Calculated properties

Ru2PtAgAl2 (space group P4mm), on the lattice of Ru2PtCuAl2
functional: GGA-PBE
density of states within about 0.2 eV of the Fermi level: 0.532 states/eV per atom
spin polarisation near the Fermi level: 6.24 %
largest spin moment on one atom: 1.225 μB